Computed values

* Ti6N (space group P-31m): DFT (r2SCAN) electronic density of states at the Fermi level N(EF) 0.75 per eV per atom
* tetragonal CuPd₂Y (space group I4/mmm): DFT (r2SCAN) Pd–Cu nearest-neighbor distance 2.85 angstrom, Y–Pd nearest-neighbor distance 2.85 angstrom
* cubic ZnCu₂Zr (space group F4̄3m): DFT (r2SCAN) ΔEf -0.2 eV per atom
* tetragonal Ni₂Sc₅Sb (space group I4/mcm): DFT (r2SCAN) ΔEf -0.6 eV per atom
* orthorhombic Y₂GeTaN₅ (space group Cmc2₁): DFT (r2SCAN) slope of Eg versus pressure -1.8 meV/GPa, computed band gap volume deformation potential 0.31 eV, computed aV (lowest direct gap) 0.22 eV, bulk modulus 173 GPa
* orthorhombic Sr₂PO₄Cl (space group Pbcm): DFT (r2SCAN) principal component of the electric field gradient at the phosphorus site 0.78 ×10²¹ V/m², electric field gradient asymmetry η at the phosphorus nucleus 0.44, principal component of the electric field gradient at the chlorine site -2.75 ×10²¹ V/m², electric field gradient asymmetry η at the chlorine nucleus 0.43, magnitude of CQ(Cl) 5.44 MHz, highest Cl NQR frequency 2.80 MHz
* Ta5AlSi2 (space group I4/mcm): DFT (r2SCAN) ε1 at 633 nm 2.9, imaginary part of the dielectric constant at a wavelength of 633 nm 21
* monoclinic CuAg₃F₇ (space group Cm): DFT (r2SCAN) bulk modulus B0 64 GPa
* X2-scandium monosilicate: hybrid DFT (HSE06) computed smallest direct gap 6.43 eV, computed electronic band gap Eg with SOC included 6.43 eV
* monoclinic Ga₂Ag₄Sr₃ (space group C2/m): DFT (r2SCAN) interband contribution to ε2 at 3 eV 4.7, interband contribution to ε2 at 5 eV 4.3
* perovskite NiYbO₃ (space group P2₁/c): hybrid DFT (HSE06) magnitude of the largest Ni magnetic moment within atomic spheres 1.55 μB, magnitude of the largest Yb magnetic moment within atomic spheres 0.98 μB
* monoclinic Zn₃Nb₂Y₄C₃ (space group C2/c): DFT (r2SCAN) Nb–C nearest-neighbor distance 2.12 angstrom, NN Zn–Zn separation 2.48 angstrom, Y–C nearest-neighbor distance 2.52 angstrom